MnSbS2Cl [Pnma, No. 62], (010) slab, 3.8 Å thick film by DFT-PBEsol (remark: not the ground state) → net spin moment 1.00 Bohr magnetons per atom
Au5Cu, (100) slab, around 10 angstroms thick, outermost gold swapped out for lithium by DFT-r2SCAN (remark: doubtful) → DOS near EF (about ±0.2 eV) 0.291 states/eV per atom
V3Al [Cmmm], (010) surface, 6.4 Å film by DFT-HSE06 → E_vac − EF 4.78 eV
La5Ru3Ga2 [I213], Sn substituting for Ga, 1 in 8 by DFT-PBEsol → calculated energy gap between occupied and unoccupied states 0.000 eV